Computed values

harmonic transition-state theory on r2SCAN+rVV10//rev-vdW-DF2 run on *CCC(CH3)CO → *CCC(CH2)CO + *H over Ru(10-15) (remark: the same calculation in rev-vdW-DF2 missed its lab check on barriers) finished: lg(k_fwd/s⁻¹) at 200 °C = 4.8, lg(k_fwd/s⁻¹) at 300 °C = 6.2, lg(k_fwd/s⁻¹) at 400 °C = 7.2, log10 kb (s⁻¹ per site, unit coverages) at 300 °C = 4.9
harmonic transition-state theory on RPBE//rev-vdW-DF2 run on the reaction Rh(cod)(Cp)* → Rh(cyclo[CH2CH2CHCHCH2CHCHCH])(Cp)* + H* on Rh(111) precovered with 1.3 (Cp) per nm², 1.57 nm² cell, cod: 1,5-cyclooctadiene (remark: may be too fast, as any rise to the separated fragments isn't counted; the reactant is unbound in this method, so this means little) finished: lg(k_fwd/s⁻¹) at 200 °C = 6.2, lg(k_fwd/s⁻¹) at 300 °C = 7.5, lg(k_fwd/s⁻¹) at 400 °C = 8.3